DFT results

## amorphous In-Ga-Zn oxide (In:Ga:Zn = 1:1:4), O atom (bonded to 1 In and 3 Zn at 1.96 to 2.27 Å), defect-free, quenched sample 3
HSE06 on r²SCAN geometries results
remark: such values missed their lab check; a learned potential made the glass; the sign means little, as η is near 1
¹⁷O quadrupolar coupling constant C_Q: -2.77 MHz

## amorphous hydrogenated silicon carbonitride (a-SiCN:H) containing 21 at.% hydrogen (Si46N32C26H28 model), one Ne atom, one cell's bottleneck, 8 Si/4 C/4 N ring, center 1.64 Å from nearest pristine-glass atom, min. contact 1.97 Å (Ne–H)
r²SCAN+rVV10 results
remark: the glass is a bond-switching model; the top is approximate, as no saddle converged
site-to-site jump distance across the barrier: 6.0 Å
Δr_max of the glass atoms (initial to final state of the jump): 0.2 Å
energy barrier for that single jump from its higher-energy side at coarser settings: 0.30 eV
ETS − E(deeper site) for that single hop at coarser settings: 0.88 eV

## SiN:H (amorphous, H content 20 at.%, model Si44N62H26), reaction Si-N + H2S → Si-SH + H-N of one molecule with one Si-N bond, at one 1.79 Å bond picked for a low transition state, for a low product and as typical, with the attacked Si bonded to 1 H and 3 N, and the leaving N to 1 H and 2 Si at angles of 109° and 136° to the bond, at the transition state
r²SCAN+rVV10 results
remark: the glass is a bond-switching model
imaginary frequency ωi of the unstable mode in an otherwise rigid glass: 665 1/cm
Si–N distance for the scissile bond (attacked to departing atom): 1.87 Å
distance from the molecule-derived S to the attacked Si site: 3.15 Å
interatomic distance between the reacting molecule's S and the migrating H: 1.55 Å
separation between the departing nitrogen and the hydrogen being transferred: 1.40 Å

## reaction H2* + Cl* → HCl* + H* on Si-terminated C49-TiSi2(021) (axes a < c < b)
RPBE//rev-vdW-DF2 results
remark: not checked against measurements
energy of reaction with all species adsorbed separately: 0.74 eV

## InGaZnO4 (amorphous, low density, 5.53 g/cm³), In atom (neighbours O at 2.09, 2.12, 2.22 and 2.32 Å; H at 2.13 Å; nearest metal Zn at 3.00 Å; 2.13 Å from the defect) with the most spin in its sphere at an O vacancy holding one H (charge 0; as H on metal; the missing O was bonded to 1 In and 2 Ga; nearest metals Ga at 1.7 Å, In at 2.3 Å, Ga at 2.5 Å, Ga at 3.5 Å and Zn at 3.6 Å)
HSE06 on r²SCAN geometries results
remark: a learned potential made the glass; it may ionize in a larger cell; this form is never the stable one in HSE06
s-orbital spin population in the atom's PAW sphere: 0.131 electrons
α minus β p-electron population in the atom's PAW sphere: 0.062 electrons
on-site d spin population (PAW sphere): 0.009 electrons

## (-111)-oriented monoclinic HfO2 after surface hydroxylation (2.3 × 10¹⁴ terminal and 2.3 × 10¹⁴ bridging OH groups/cm²), C atom (in C13H17HfO; bonded to 3 H and C; one of 2 alike) of the adsorbed product of the step O-H* + Hf(MeCp)2Me(OMe) → O-Hf(MeCp)2(OMe)* + CH4, adsorption density 0.76 nm⁻²
PBEsol ΔSCF on r²SCAN+rVV10 geometries results
remark: its lab check passed, but had no case like this; the product may have lower forms
C 1s XPS peak position on a binding-energy scale zeroed at the adsorbate-free surface's vacuum level and calibrated with one measured line: 290.19 eV

## isolated neutral Ti–Sb atom pair, lowest electronic state found, relative to the separated-atom limit
scalar-relativistic PBE0 results
remark: not checked against measurements
pair potential V(r) at r = 2 Å: 0.712 eV
pair potential V(r) at r = 2.2 Å: -1.121 eV
pair potential V(r) at r = 2.4 Å: -1.775 eV

## α-quartz silicon dioxide, interstitial Na (Na_i) diffusion, path: the lowest for long-range travel along one line, charge +1
GGA-PBEsol results
remark: not checked against measurements
minimum eigenvalue of ΔPij = Pij(saddle) − ⟨Pij(ground state)⟩, averaged over orientations, P being the elastic dipole tensor (positive for expansion): -2.1 eV
ΔP2 (ΔP1 ≤ ΔP2 ≤ ΔP3), principal values of the saddle-point elastic dipole minus the orientation-averaged ground-state dipole, positive = expansive: 0.3 eV
maximum eigenvalue of the elastic dipole difference P_saddle − ⟨Pgs⟩, with ⟨ ⟩ the average over orientations (positive = expansive): 2.5 eV

## Cu2O(100) surface bearing 5.6 bridging OH groups per nm², representing the native oxide of copper, reaction O-H* + Ru(tmm)(CO)3 → O-Ru(CO)3(tmm·H)* (Ru(tmm)(CO)3 = tricarbonyl(trimethylenemethane)ruthenium) at a full inhibitor layer of butylphosphonic acid (bound by BuPO3H2 + OH* → PC4H10O3* + H2O; 5.6 per nm²), less one molecule per cell,, 1.43 nm² surface unit cell, gas-phase pressure of 10 Pa
transition-state theory on rev-vdW-DF2//r²SCAN+rVV10 results
remark: not checked against measurements; from a constrained structure, not a true saddle; the final products' energy is unknown; the reference layer relaxed to a lower form; with estimated vibrations
log10 of the net rate per site in s⁻¹ at 150 °C, ignoring competing reactions: -59.9
log10 of the net rate per site in s⁻¹ at 250 °C, ignoring competing reactions: -48.6
log10 of the net rate per site in s⁻¹ at 350 °C, ignoring competing reactions: -40.9

## the reaction Ti(N(CH3)2)2Cl2* + Al(N(CH3)2)2* → Al(N(CH3)2)2Cl* + Ti(N(CH3)2)2Cl* on Al-terminated Al3Ti(110)
RPBE//rev-vdW-DF2 results
remark: this method puts whole depositions too far uphill
energy of reaction with all species adsorbed separately: -0.30 eV

## amorphous Al2O3 surface bearing 7.2 OH groups per nm², reaction O-H* + SiHCl3 → O-SiCl3* + H2, 1.11 nm² surface unit cell, gas-phase pressure of 10 Pa
transition-state theory on ωB97M-V//r²SCAN+rVV10 results
remark: r2SCAN+rVV10 missed its lab check on sticking probabilities; a higher saddle may lie on the way; includes a surface proton's move; one patch of a glass that a learned potential made; other bonds change too; the slab has a lower form; with estimated vibrations
lg(k/s⁻¹) for the reaction starting from the adsorbed state, 250 °C: 5.5

## NH2/NH-terminated amorphous Si3N4 (4.3 NH2/nm², 4.3 NH/nm²), reaction [C5H7O2]* + Ti(NMe2)4 → NMe2* + [C5H7O2]Ti(NMe2)3 (Ti(NMe2)4 = tetrakis(dimethylamido)titanium) at a full inhibitor layer of acetylacetone (enol) (bound by Hacac + NH2* → C5H7O2* + NH3; 3.4 per nm²), less one molecule per cell,, 1.16 nm² surface unit cell, gas-phase pressure of 10 Pa
transition-state theory on rev-vdW-DF2//r²SCAN+rVV10 results
remark: not checked against measurements; from a constrained structure, not a true saddle; its edge-sharing tetrahedra may be unusually reactive; one patch of a glass that a learned potential made; the final products' energy is unknown; the slab has a lower form; with estimated vibrations
log10 of the net rate per site in s⁻¹ at 150 °C, ignoring competing reactions: -45.1
log10 of the net rate per site in s⁻¹ at 250 °C, ignoring competing reactions: -37.3
log10 of the net rate per site in s⁻¹ at 350 °C, ignoring competing reactions: -31.9

## hydroxylated wurtzite ZnO(0001), with 5.6 bridging OH per nm², reaction O-H* + In(NMe2)3 → O-In(NMe2)2* + HNMe2 (first ligand exchange), 1.08 nm² cell
transition-state theory on HSE06-D3(BJ)//r²SCAN+rVV10 results
remark: r2SCAN+rVV10 missed its lab check on barriers; the polar slab has an unscreened field; the products lie above the transition state
common logarithm of the rate constant in s⁻¹ for the adsorbed reactant to cross the barrier at 100 °C: 8.0
common logarithm of the rate constant in s⁻¹ for the adsorbed reactant to cross the barrier at 200 °C: 9.0
common logarithm of the rate constant in s⁻¹ for the adsorbed reactant to cross the barrier at 300 °C: 9.7
common logarithm of the rate constant in s⁻¹ for the adsorbed reactant to cross the barrier at 400 °C: 10.2

## the reaction Ir(acac)3* → Ir(CH3C(O)CC(CH3)O)(acac)2* + H* on Ir(111) precovered with 1.9 acac per nm², 1.61 nm² cell, acac: acetylacetonate
rev-vdW-DF2 results
remark: this method missed its lab check on clean surfaces' barriers; the barrier may be too high, as the path starts above the reactants' lowest state
Ea from the adsorbed reactant: 0.90 eV

## bromellite (beryllia), Co-on-Be substitution
DD-RSH-CAM results
remark: the carriers may be the host's own; a charge may not be stable; this method missed its lab check
most positive stable charge state: 2 e

## F_O in amorphous In-Zn oxide (In:Zn = 2:1), averaged over sites, EF = CBM, ½F2 and ½O2 references
HISS results
remark: a learned potential made the glass; not checked against measurements; some sites trap no further electrons
defect formation energy, q = +1: -1.26 eV